- trinickel silicide (space group Pm-3m), Bi dopant on a Si site: RPBE on r2SCAN geometries (remark: not checked against measurements) heat of solution of bismuth (references: bulk Bi and bulk Si) 3.13 eV
- wolfram (space group Im-3m), substitutional Cd atom: r²SCAN (remark: not checked against measurements) dissolution energy of Cd, referenced to bulk Cd 2.38 eV